Calculated properties

| compound | space group | case | theory | remark | result |
|---|---|---|---|---|---|
| Mo3Si (trimolybdenum silicide) | Pm-3n | oxygen trapped by the molybdenum vacancy, 1 Si and 2 Mo around the oxygen atom | r²SCAN | rough, from a coarse k-mesh | relaxation volume -1.9 Å³ |
| GeO2 (germanium(IV) oxide) | P42/mnm | slip along [001] on the (010) plane, cut between adjacent atomic planes with a spacing of 0.49 Å | PBEsol on r²SCAN geometries | not checked against measurements | unstable stacking fault energy (relaxed only along the normal) 3038 mJ/m² |
| the reaction CHCCHO* → HCO* + CHC* on Co(0001) | - | - | rev-vdW-DF2 | this method missed its lab check | activation barrier from the adsorbed reactant 0.79 eV; energy of the transition state relative to the gas-phase reactant -2.62 eV |
| cubic diamond (carbon) | - | phosphorus interstitial (P(i)) | r²SCAN with HSE06 band edges | a lower state may be missing | zero phonon line (electron capture at charge +1) 3.68 eV; relaxation energy (electron capture at charge +1) 0.14 eV; mean phonon energy (electron capture at charge +1) 137 meV; lower bound on the Huang Rhys factor (electron capture at charge +1) 1.1; classical barrier to nonradiative capture (electron capture at charge +1) 21.68 eV; emission width at 300 K (electron capture at charge +1) 0.33 eV |
| formation of MoO(OH)* and NH* from MoO(NH)(OH)* on the Mo/N-terminated (001) facet of β-phase Mo2N | - | - | harmonic transition-state theory on rev-vdW-DF2 | this method missed its lab check on barriers | log10 of the forward rate constant in s⁻¹ (200 °C) 3.6; log10 of the forward rate constant in s⁻¹ (300 °C) 5.2; log10 of the forward rate constant in s⁻¹ (400 °C) 6.3; log10 of the backward rate constant in s⁻¹ (300 °C, per site at unit coverages) 0.7 |
| gaseous TaOCl3 | - | name: trichlorooxotantalum | CCSD(T)//ωB97X-D3(BJ) | not checked against measurements | vertical ionization energy 12.09 eV; adiabatic ionization energy 11.57 eV; vertical electron affinity 1.12 eV; adiabatic electron affinity 1.56 eV; anion vertical detachment energy 2.10 eV |
| t-phase HfO2 (space group P42/nmc) | - | epitaxially strained to the (101) plane of the polar phase at 0% biaxial strain, in its own lowest-energy orientation | HSE06 on r²SCAN+rVV10 geometries | not checked against measurements | theoretical band gap 6.37 eV |
| an isolated pair of neutral Mg and Pb atoms | - | lowest electronic state found, classical scattering by the repulsive part of the potential, by centre-of-mass energy | scalar-relativistic LDA | not checked against measurements | momentum-transfer cross section (at 100 eV) 4.09 Å²; momentum-transfer cross section (at 300 eV) 2.49 Å²; momentum-transfer cross section (at 1000 eV) 1.27 Å²; momentum-transfer cross section (at 3000 eV) 0.635 Å² |
| the gas-phase dissociative electron attachment e⁻ + Ru(CO)3(tBu-dad) → Ru(CO)3⁻ + tBu-dad | - | tBu-dad: 1,4-di-tert-butyl-1,4-diazabutadiene | r²SCAN-D4//ωB97X-D3(BJ) | not checked against measurements | thermochemical threshold energy at 0 K 0.96 eV |
| interstitial H in amorphous In-Ga-Zn oxide (In:Ga:Zn = 1:1:2) | - | charge 0, with H bonded to Zn at 1.73 Å, Zn at 1.96 Å, and 2.28 Å from the nearest O | r²SCAN | a learned potential made the glass | Bader charge of H -0.20 e |
| amorphous InGaZnO4 of low density (5.24 g/cm³) | - | In atom (neighbours O at 2.06, 2.07, 2.09 and 2.30 Å; H at 1.80 Å; nearest metal Zn at 2.98 Å; 1.8 Å from the defect) at an O vacancy holding one H (charge +1; as H on metal; the missing O was bonded to 2 In and 2 Zn; nearest metals In at 2.0 Å, Zn at 2.2 Å, In at 2.2 Å, Zn at 2.3 Å and Ga at 3.4 Å) | r²SCAN | not checked against measurements; a learned potential made the glass; without the cell's charged background, about 0.2 eV higher per unit of positive charge; with the core hole its sign may differ | initial-state In 1s binding-energy shift (relative to its element's mean in the defect-free film) 0.07 eV; initial-state In 1s binding-energy shift (relative to the same atom without the defect) 0.43 eV |
| YAl3N4 | Cm | Si on Al's site, an ordered alloy, on the 2a site with 4 N neighbours at a mean 1.96 Å | HSE06 | - | distance from the Si atom to its nearest neighbour, N (charge +1) 1.78 Å; displacement of the Si atom from the lattice site (charge +1) 0.14 Å; distance from the Si atom to its nearest neighbour, N (charge -1) 1.81 Å; displacement of the Si atom from the lattice site (charge -1) 0.31 Å |
| Al | Fm-3m | Ir on Al's site | PBEsol | this method missed its lab check | isotropic principal value of the elastic dipole (positive if it expands the crystal) -5.2 eV |
| SiCl2CH2CHCH2 adsorbed on Si-terminated CoSi2(111) | - | - | rev-vdW-DF2 | - | longest Si-Cl bond length within the adsorbate 2.12 Å |
| amorphous SiO2 with 4.1 OH per nm² | - | reaction [CHO2]* + HfCp(NMe2)3 → NMe2* + [CHO2]Hf(C5H5)(NMe2)2 (HfCp(NMe2)3 = (cyclopentadienyl)tris(dimethylamido)hafnium) at a full inhibitor layer of HCOOH (bound by HCOOH + OH* → CHO2* + H2O; 4.1 per nm²), 1.45 nm² cell, gas at 10 Pa | transition-state theory on HSE06-D3(BJ)//r²SCAN+rVV10 | not checked against measurements; one patch of a glass that a learned potential made; the slab has a lower form; with estimated vibrations | Arrhenius activation energy of the reaction from the adsorbed state (250 °C) 1.71 eV; log10 of the rate constant of the reaction from the adsorbed state in s⁻¹ (250 °C) -7.1; log10 of the reverse rate constant in s⁻¹ (250 °C) 2.1; log10 of the reaction probability per collision (250 °C) -20.7 |
| amorphous In-Ga-Zn-O (In:Ga:Zn = 1:4:1) | - | interstitial H (charge -1) | r²SCAN | not checked against measurements; a learned potential made the glass; without the cell's charged background, about 0.2 eV higher per unit of positive charge; with the core hole its sign may differ; some sites include a lasting rearrangement of the glass; most sites probably have a lower form | initial-state O 1s binding-energy shift (averaged over the O within 4 Å of the defect, relative to the same atoms without it, mean over 8 sites) -0.16 eV; initial-state O 1s binding-energy shift (averaged over the O within 4 Å of the defect, relative to the same atoms without it, lowest of 8 sites) -0.26 eV; initial-state O 1s binding-energy shift (averaged over the O within 4 Å of the defect, relative to the same atoms without it, highest of 8 sites) 0.03 eV |
| gas-phase dissociation AlMe2(SiMe3) → AlMe(SiMe3) + CH3 | - | - | PBE0-D3(BJ)//ωB97X-D3(BJ) | not checked against measurements | bond dissociation energy at 0 K 3.26 eV |
| β-Si3N4(0001) with 6.0 NH2 and 6.0 NH per nm² | - | C atom (in C9H21O3Ti; bonded to H, O and 2 C; one of 3 alike) of the adsorbed product of the step N-H* + Ti(OiPr)4 → N-Ti(OiPr)3* + iPrOH, coverage 0.67 per nm² | HSE06 ΔSCF on r²SCAN+rVV10 geometries | its lab check passed, but had no case like this; the product may have lower forms | core-level C 1s binding energy (from the vacuum level of the adsorbate-free surface, calibrated to one measured line) 290.86 eV |
| single gas-phase pair of neutral Na and Lu atoms | - | minimum-energy electronic state among those found | scalar-relativistic r²SCAN | - | energy of the next electron configuration found above the lowest (1.8 Å apart) 0.55 eV; energy of the next electron configuration found above the lowest (2 Å apart) 0.54 eV; energy of the next electron configuration found above the lowest (2.2 Å apart) 0.44 eV; energy of the next electron configuration found above the lowest (2.4 Å apart) 0.25 eV; energy of the next electron configuration found above the lowest (2.6 Å apart) 0.03 eV; energy of the next electron configuration found above the lowest (2.8 Å apart) 0.19 eV |
| gaseous Sc(MeCp) | - | name: (methylcyclopentadienyl)scandium | ωB97M-V//ωB97X-D3(BJ) | the singlet is spin-contaminated, so the true gap is probably about twice this | electronic energy of the singlet relative to the triplet 0.11 eV |
| Ti-doped antipolar orthorhombic Pbca ZrO2 with 18.8% of the cation sites occupied by Ti | - | zero external stress, random alloy modelled by one Zr26Ti6O64 SQS | LDA | not checked against measurements | shortest edge of the pseudocubic cell 4.922 Å; middle edge of the pseudocubic cell 4.979 Å; longest edge of the pseudocubic cell 5.155 Å |
| clean anatase TiO2(101) with adsorbed MoF6 | - | non-dissociative adsorption, θ = 0.86 nm⁻² | RPBE-D3//r²SCAN+rVV10 | not checked against measurements; at best metastable, as a reacted form is lower in r2SCAN+rVV10 | adsorption energy (negative if bound) -0.05 eV |
| amorphous In-Ga-Zn oxide (In:Ga:Zn = 2:1:1) | - | O atom (bonded to 1 In, 1 Ga and 1 Zn; 3.44 Å from the defect) at an O vacancy holding two H (charge +2; as one H on metal and a hydroxyl; the missing O was bonded to 2 Ga and 1 Zn; nearest metals Ga at 1.8 Å, Ga at 1.9 Å, Zn at 2.1 Å, Ga at 2.5 Å and Ga at 3.7 Å) | HSE06 on r²SCAN geometries | such values missed their lab check; a learned potential made the glass | quadrupole coupling C_Q of ¹⁷O 4.77 MHz |
| amorphous In-Ga-Zn oxide (In:Ga:Zn = 3:1:1) | - | In atom (neighbours O at 1.98, 2.04, 2.09 and 2.10 Å; nearest metal In at 3.06 Å; 2.56 Å from the defect) at an O vacancy (charge +1; the missing O was bonded to 4 In; nearest metals In at 2.1 Å, In at 2.2 Å, In at 2.6 Å, In at 2.6 Å and In at 3.7 Å) | r²SCAN | not checked against measurements; a learned potential made the glass; the structure isn't a minimum in HSE06; it may ionize in a larger cell; this method's Ga and In couplings were 30 to 70% too small in two measured radicals; the isotropic part lacks core polarization; this form is never the stable one in HSE06 | isotropic ¹¹⁵In hyperfine coupling 119 MHz; principal ¹¹⁵In hyperfine value (smallest in size) 118 MHz; principal ¹¹⁵In hyperfine value (middle in size) 118 MHz; principal ¹¹⁵In hyperfine value (largest in size) 121 MHz |